First-principles data

Q: What does derived from the RPA on formation and cohesion (on PBEsol's orbitals) give for orthorhombic CrMg3N4 (space group Pmn2_1)?
A: The E_form(RPA) normalised by the number of N atoms is -1.46 eV.

Q: What does derived from the RPA on formation and cohesion (on PBEsol's orbitals) give for rocksaline MgMoN2?
A: The E_form(RPA) normalised by the number of N atoms is -1.88 eV.